formula & space group & theory & result \\
\hline
B2 AlIr & Pm$\bar{3}$m, No. 221 & DFT-PBEsol & average volume per atom 13.3 Å^3/atom \\
D022 Al$_3$Ti & - & DFT-PBE & electronic DOS in a window of about ±0.2 eV centered on the Fermi energy 0.436 states/eV per atom; average Fermi velocity 4.611 10⁵ m/s \\